| formula | space group | method | remark | mixing energy relative to BeAg2SnSe4 and BeAg2SnTe4 in the I-4 structure [meV/atom] |
|---|---|---|---|---|
| monoclinic SnAg2BeTe2Se2 | C2 | optB86b-vdW | doubtful: it includes the strain energy of another functional's geometry | 11.28 |